Computed values

Calculations on Ti in fcc Cu at the Σ = 11 symmetric tilt boundary, GB plane (113), rotation axis [1-10] (solute coverage of one atom per 0.85 nm²) with RPBE (remark: the same calculation in r2SCAN missed its lab check) yield a segregation energy from a substitutional site in bulk Cu (negative if bound) (most stable site) of -0.14 eV.

With PBEsol, we obtain for Al-segregated Cu(001)/TiN(001) coincidence interface (areal solute density 1/0.83 nm⁻², commensurate 13:9 surface cells, θ = 33.7°, ε(TiN) = 1.5%, 1.5%) (remark: not checked against measurements; an idealized interface, with no sites tried inside the TiN) a segregation energy from a substitutional site in bulk Cu (negative if bound) (most stable site) of -0.22 eV.

Calculations on In at the Cu(111)/Ru(0001) coincidence interface (on the Cu site 3.2 Å from the interface, 1 solute atom per 0.72 nm², 13:12 surface cell match, 16.1° rotation, Ru strained by -2.7% and -2.7%) with r2SCAN (remark: not checked against measurements; an idealized interface, with no sites tried inside the Ru) yield a segregation energy from a substitutional site in bulk Cu (negative if bound) of -0.06 eV.

With r2SCAN, we obtain for Cl at the coincidence boundary between Cu (111) and hexagonal wurtzite AlN (000-1) terminated by N (solute at an Cu site, 1.4 Å from the interface plane, 0.72 nm² of interface per solute atom, matching 13:9 surface unit cells, rotated 13.9°, AlN at -2.2% and -2.2% strain) (remark: not checked against measurements; an idealized interface, with no sites tried inside the AlN) a segregation energy from a substitutional site in bulk Cu (negative if bound) of -1.38 eV.

With r2SCAN, we obtain for Zr at the coincidence heterointerface of Cu(111) on Si-terminated 3C-SiC(111) (areal solute density 1/0.72 nm⁻², commensurate 13:9 surface cells, θ = 13.9°, ε(SiC) = -1.4%, -1.4%) (remark: not checked against measurements; an idealized interface, with no sites tried inside the SiC) a segregation energy from a substitutional site in bulk Cu (negative if bound) (most stable site) of -1.07 eV.

With r2SCAN, we obtain for Zr at the Cu(111)/β-Si₃N₄(0001) coincidence interface (solute at an Cu site, 0.4 Å from the interface plane, 0.50 nm² of interface per solute atom, matching 9:1 surface unit cells, rotated 0°, Si₃N₄ at -0.3% and -0.3% strain) (remark: not checked against measurements; an idealized interface, with no sites tried inside the Si3N4) a segregation energy from a substitutional site in bulk Cu (negative if bound) of -1.13 eV.

Calculations on Ti at the Cu(111)/TaN(0001) coincidence interface with Ta-terminated WC-type TaN (areal solute density 1/0.66 nm⁻², commensurate 4:3 surface cells, θ = 30°, ε(TaN) = -0.6%, -0.6%) with PBEsol (remark: not checked against measurements; an idealized interface, with no sites tried inside the TaN) yield a segregation energy from a substitutional site in bulk Cu (negative if bound) (most stable site) of -0.25 eV.